Simulation summary

Crystal, Symmetry, Functional, Remark, Cell volume per atom [Å3/atom]
Mn₂PbSiY, No. 107, MACE-MPA-0 (machine-learned potential), not the ground state, 19.3